Simulation summary

According to r2SCAN+rVV10, PdRh2Te6 (palladium rhodium telluride) (No. 12) has a magnetic moment of 0.00 μB per atom.